DFT results

At the SevenNet-0 (machine-learned potential) level, the (1 0 0) surface plane of As2 Ba1 Fe1 Rh1 (No. 119) (4.0 Å thick) shows a surface energy σ of 0.9 J/m2. At the MS1 level, the (1 1 0) surface plane of magnesium tin nitride (No. 122) (3.4 Å thick) (remark: doubtful: it includes the strain energy of another functional's geometry) shows a surface energy σ of 1.5 J/m2. At the r2SCAN+SOC level, the (110) surface of CaLaZn (I4mm) (7.6 Å film) (remark: doubtful: it includes the strain energy of another functional's geometry) shows a surface energy σ of 0.7 J/m2. At the optB86b-vdW level, the (0001) surface plane of Co2 Cu1 Sc4 (No. 166) (21.1 Å thick) (remark: doubtful: it includes the strain energy of another functional's geometry) shows a surface energy σ of 1.2 J/m2.